First-principles data

In experiments on Ti2O3 (α-Al2O3 type, R-3c), the shear modulus is 93.92 GPa (300 K, Hill average of single-crystal constants, ultrasonic pulse). At the r2SCAN+U level, Th2S3-type Ti<sub>2</sub>O<sub>3</sub> (Pnma) shows a modulus of elasticity in shear of 137 GPa and a modulus of elasticity in tension of 338 GPa.
At the DFT (LDA) level, Sc<sub>3</sub>HfSi<sub>8</sub> (Pmm2) shows a mean atomic volume of 15.7 Å^3/atom.
At the r2SCAN+rVV10 level, Sc<sub>5</sub>Hf<sub>5</sub>Ge<sub>6</sub> (Amm2) shows a modulus of elasticity in shear of 77 GPa and a modulus of elasticity in tension of 189 GPa.
At the DFT-r2SCAN level, LiAg<sub>3</sub> (Pm-3m) shows a ρ of 8.30 g/cm³, a decomposition energy ΔE<sub>d</sub> (compound minus competing phases) of 6 meV per atom, a cohesive energy (E<sub>coh</sub>) of 2.66 eV atom⁻¹ and a N(E<sub>F</sub>) of 0.28 per eV per atom.
According to DFT-r2SCAN, Bi4MgO8 (P-1) has a formation energy from the elements of -1.35 eV atom⁻¹.
At the DFT-r2SCAN level, the (10-1) surface of Ti<sub>4</sub>InN (C2/m) shows a surface formation energy of 1.86 J m-2.
At the r2SCAN+rVV10 level, the (211) surface of kesterite Cu<sub>2</sub>ZnGeTe<sub>4</sub> shows a surface formation energy of 0.56 J m-2.
According to DFT-r2SCAN, the (111) surface of Rh<sub>3</sub>Pt (I4/mmm) has a surface formation energy of 2.36 J m-2.
At the DFT-r2SCAN level, the (110) surface of Ba<sub>2</sub>Ti<sub>11</sub>O<sub>24</sub> (P-1) shows a surface formation energy of 0.72 J m-2.
At the DFT-r2SCAN level, Y15MoO18(O2)7 (Cm) (remark: the magnetic order is undecided) shows a total magnetic moment per atom of 0.02 μB/atom.
At the DFT-HSE06 level, hexagonal SrNiO3 (P63/mmc) shows a calculated lowest direct bandgap of 3.32 eV, a ρ of 5.43 g/cm³ and a decomposition energy ΔE<sub>d</sub> (compound minus competing phases) of 27 meV per atom.
According to DFT-r2SCAN, In<sub>8</sub>Ru(PF<sub>6</sub>)<sub>7</sub>F<sub>6</sub> (P-1) has a ρ of 3.71 g/cm³, a decomposition energy ΔE<sub>d</sub> (compound minus competing phases) of 143 meV per atom and a cohesive energy (E<sub>coh</sub>) of 3.98 eV atom⁻¹.
At the DFT-HSE06 level, BaSrYWO<sub>6</sub> (P-1) shows a calculated band-gap energy of 0.42 eV.
At the DFT-r2SCAN level, Zr<sub>6</sub>Ni<sub>16</sub>Si<sub>7</sub> (Fm-3m) shows a bulk modulus B of 205 GPa.
According to DFT-r2SCAN, the (010) surface of HfZrCuSi<sub>4</sub> (Cmcm) has a surface formation energy of 1.82 J m-2.
At the DFT-r2SCAN level, ScSiO (P4/nmm) shows a total magnetic moment per atom of 0.00 μB/atom.
According to DFT-r2SCAN, Sr3Zr2O7 (Cmc21) has a bulk modulus B of 138 GPa.
According to r2SCAN+rVV10, LaPb<sub>2</sub>Bi<sub>2</sub> (Cmcm) has a mean atomic volume of 31.4 Å^3/atom.
At the DFT-r2SCAN level, CaTi<sub>2</sub>O<sub>4</sub> (Cmcm) shows a formation energy from the elements of -3.23 eV atom⁻¹.
According to r2SCAN0, Bi<sub>11</sub>AsF<sub>36</sub> (C2) has a total magnetic moment per atom of 0.00 μB/atom.
According to DFT-HSE06, Na<sub>2</sub>TiTeO<sub>6</sub> (R3) has a total magnetic moment per atom of 0.00 μB/atom.
At the DFT-r2SCAN level, BiZrO<sub>4</sub> (P-1) shows a calculated lowest direct bandgap of 1.47 eV.
At the r2SCAN+rVV10 level, chalcopyrite BeSiP<sub>2</sub> shows a bulk modulus B of 101 GPa.
At the band alignment in G0W0 (on r2SCAN's bands) level, the (120) surface of Mg<sub>4</sub>CdTe<sub>5</sub> (I-4) (against: water) shows an E<sub>vac</sub> − E<sub>VBM</sub> at the G0W0 level of 7.06 eV, a depth of the G0W0 quasiparticle conduction band edge below the vacuum level of 3.43 eV, a G0W0 driving force for photocatalytic hydrogen evolution at pH 7 of 0.60 eV, a G0W0 driving force for oxygen evolution at pH 7 of 1.80 eV and a min(HER margin, OER margin) at pH = 7 (G0W0, lowest-energy facet) of 0.60 eV.
According to DFT-r2SCAN, ThIrSn (P-62m) has a bulk modulus B of 142 GPa.
At the optB86b-vdW level, BiSiTe<sub>3</sub> (P-31m) shows a formation energy from the elements of -0.16 eV atom⁻¹.
According to DFT-r2SCAN, Sc<sub>4</sub>S<sub>5</sub> (I4/m) has a formation energy from the elements of -2.20 eV atom⁻¹.
At the r2SCAN+rVV10, against HSE06's band edges level, interstitial H in HgCd2Te3 (Cc) shows a ΔE<sub>form</sub>(H_i, q = +1) at the VBM of 0.97 eV.
At the r2SCAN+D4 level, YB (R-3m) shows a modulus of elasticity in shear of 31 GPa and a modulus of elasticity in tension of 82 GPa.
At the DFT-r2SCAN level, TaCd<sub>8</sub>Zn<sub>7</sub>Si<sub>16</sub>P<sub>32</sub> (I-4) (remark: the magnetic order is undecided) shows a total magnetic moment per atom of 0.02 μB/atom.
At the DFT-r2SCAN level, NaLi<sub>6</sub>Au<sub>5</sub> (Immm) shows a bulk modulus B of 46 GPa.
According to r2SCAN+U, at the ground state's structure, GdGaF<sub>6</sub> (R-3) has an estimated energy of the trivalent cerium 5d state below the bottom of the conduction band of 0.65 eV.